Computed values

MgZnO2 [P-4m2] by GGA-PBE => mean atomic volume 12.3 A^3/atom
hexagonal FeNiGe, (11-20) in-plane biaxial strain of +0.8% by DFT-LDA (remark: doubtful) => mean atomic volume 11.3 A^3/atom
ScRuPd [Imma] by MACE-MPA-0 (machine-learned potential) => mean atomic volume 17.1 A^3/atom
Li2HgGeO4 [C2221] by SevenNet-0+D3(BJ) (machine-learned potential) => E_f -1.62 eV atom⁻¹
AgCu2Sn [Pm], uniaxial [010] strain of +1.6% by DFT-LDA => cell length a 4.783 Å, lattice constant b 4.392 Å, unit-cell edge length c 5.662 Å, crystallographic density Dx 9.877 g/cm3, average nearest-neighbor distance 2.635 Å, shortest bond length from Cu to its first coordination sphere 2.567 Å
SnSi2C3 [P3m1] by rVV10 => electronic DOS in a window of about ±0.2 eV centered on the Fermi energy 0.154 states/eV per atom
C15 HfW2, uniaxial [111] strain of +1% by GGA-PBE => electronic DOS in a window of about ±0.2 eV centered on the Fermi energy 0.435 states/eV per atom, elastic strain energy 1.486 meV per atom, longitudinal stress in uniaxial tension (+) or compression (−) 2.683 GPa
Mn2Al2PbSi [P4mm] by DFT-LDA => mean atomic volume 15.4 A^3/atom
titania [P6222] by GGA-PBE => calculated energy band gap 3.37 eV [measured: TiO2 (TiO2(B)): band gap 3.0 eV (n-type)]
ScBN2 [Cm], (001) in-plane biaxial strain of -2% by GGA-PBE => cell length a 14.59 Å, lattice constant b 2.820 Å, unit-cell edge length c 5.817 Å, crystallographic density Dx 3.642 g/cm3, average nearest-neighbor distance 1.710 Å, shortest bond length from B to its first coordination sphere 1.426 Å
ordered In0.5Ga0.5Se [P-6m2] by HSE06@PBE => calculated energy band gap 1.06 eV
CoNi2Ru [P3m1] by r2SCAN meta-GGA => magnetization M 0.78 μB per atom
α-CdSO4 [Pmn21] by GGA-PBE => electron effective mass 0.43 m_0
ThPt5 [P6/mmm] by PET-OMat-S (machine-learned potential) => lowest optical-branch frequency at the BZ center (negative for an imaginary mode) 17.34 1/cm
GeSi2 [Imm2], (001) in-plane biaxial strain of +1.6% by r2SCAN meta-GGA => mean atomic volume 21.3 A^3/atom
MgCd3S2Se2 [Cm], (001) in-plane biaxial strain of -1% by GGA-PBEsol => directional harmonic mean hole mass ⟨1/mh*⟩⁻¹ 0.265 m_0, elastic strain energy 1.122 meV per atom, average in-plane normal stress (+ tensile, − compressive) -0.609 GPa
Mg5HgS3Te3 [P3m1] by r2SCAN meta-GGA => calculated energy band gap 0.73 eV
HfW5N6 [C2/m] by GGA-PBE => mean atomic volume 11.0 A^3/atom
ZrGe2SiO8 [Pmmm] by GGA-PBE => crystallographic density Dx 5.270 g/cm3, average nearest-neighbor distance 1.896 Å, cell length a 2.937 Å, lattice constant b 6.486 Å, unit-cell edge length c 6.492 Å, average nearest-neighbor distance at the 6-coordinate Zr site 2.034 Å
In2Al4N3Sb3 [P3m1], P = 4 GPa by r2SCAN+rVV10 => cell length a 3.170 Å, unit-cell edge length c 24.41 Å, crystallographic density Dx 5.820 g/cm3, average nearest-neighbor distance 2.242 Å, shortest bond length from Sb to its first coordination sphere 2.789 Å, maximum first-shell Sb–neighbour separation r_max 3.170 Å
t-tellurium, (0001) in-plane biaxial strain of +1% by PBE+D3+SOC => lowest optical-branch frequency at the BZ center (negative for an imaginary mode) 81.04 1/cm
antifluorite magnesium plumbide by r2SCAN meta-GGA => E_f -0.18 eV atom⁻¹ [measured: formation enthalpy -12.6 kcal/mol]
YSc2Al2N5 [R-3m] by GGA-PBEsol => mean atomic volume 10.6 A^3/atom
VNbCN [P3m1] by PET-OMat-S (machine-learned potential) => mean atomic volume 10.0 A^3/atom